Br₈Mn₃ [R3̄m] by r²SCAN+rVV10 => density 4.55 g/cm³, cohesive energy 3.02 eV/atom, states at Fermi level 0.688 per eV per atom
Mn₂Os [Fd3̄m] by DFT (PBE) => formation energy 0.1 eV/atom
O₃Sb₂Th₂Ti₂ [I4/mmm] by r2SCAN meta-GGA => formation energy -2.4 eV/atom
AlB₂Ir₄RhSc₂ [P4/mbm] by the RPA on formation and cohesion (on PBEsol's orbitals) => formation energy by the RPA -0.97 eV per atom
W3Mo2F15 [R-3m] by r²SCAN+U => formation energy -2.6 eV/atom
AsOTiZr [P4/nmm] by r2SCAN meta-GGA => formation energy -1.9 eV/atom
CuInSiTe₄ [I4̄] by r²SCAN+rVV10 => volume 31 Å³/atom
CoCrO₅V [C2/c] by r²SCAN+U => density 4.25 g/cm³
Sr5Fe6O18 [Immm] by r2SCAN meta-GGA => magnetic moment 0.8 μB/atom
Cu₃Ge₂Mn [P3̄m1] by r²SCAN+rVV10 => volume 13 Å³/atom
Cs₂NaO₄Rb [C2] by HSE06 hybrid DFT => theoretical band gap 3.5 eV
Mg₂PbRh [F4̄3m] by r2SCAN meta-GGA => density 7.99 g/cm³, energy above competing phases 169 meV/atom, cohesive energy 3.07 eV/atom, states at Fermi level 0.35 per eV per atom
Hf₂Lu₂O₇ [P1̄], without spin polarization by r2SCAN meta-GGA => formation energy -3.8 eV/atom
FeS2O6F2 [P-1] by r²SCAN+U => density 2.68 g/cm³, energy above competing phases -23 meV/atom
TlCdO2Br [P21/m] by r²SCANh => magnetic moment 0.0 μB/atom
HfO₃Sn [R3m] by r2SCAN meta-GGA => magnetic moment 0.0 μB/atom
Be₃CuNa₂P₃ [Imm2] by DFT (PBE) => magnetic moment 0.0 μB/atom
Cu₂Sb [Fm3̄m] by r²SCAN+rVV10 => density 7.69 g/cm³, energy above competing phases 162 meV/atom, cohesive energy 3.51 eV/atom, states at Fermi level 0.35 per eV per atom [lab value: Cu2Sb (cuprostibite, P4/nmm): density 8.42 g/cm³ (calculated from cell, natural mineral, X-ray)]
As₄LaRu₄Sr [P4/mmm] by r2SCAN meta-GGA => bulk modulus 91 GPa
AuKTe [Pmma] by r2SCAN meta-GGA => density 5.52 g/cm³, energy above competing phases 11 meV/atom, cohesive energy 2.94 eV/atom
K₂O₅SiZr [P6₃/mmc] by an optimally tuned hybrid (PBE-based) => tuned share of exact exchange at short range 26.3 %, spread of the Wannier function that it's tuned on 1.21 Å²
Na₃O₄P [Pmn2₁] by DFT (PBE) => magnetic moment 0.0 μB/atom
LiYCo4 [F-43m] by r2SCAN meta-GGA => magnetic moment 1.0 μB/atom
Ba3GaS4Cl [Pnma] by DD-r²SCANH with spin-orbit coupling => excess of the least direct gap over the band gap by DD-r2SCANH 0.00 eV